First-principles data

1. Al/Ni-terminated NiAl(110) surface with adsorbed Al(CH₃CH(CH₂)CH₃)2F: rev-vdW-DF2 nearest surface Ni distance from adsorbate Al 2.53 angstrom, shortest Al_ads–Al_surf distance 2.98 angstrom, nearest surface Al distance from adsorbate F 1.86 angstrom, maximum Al-C bond length within the adsorbate 2.00 angstrom, longest intra-adsorbate C-C bond length 1.54 angstrom, intramolecular Al–F bond length of the adsorbed species 1.87 angstrom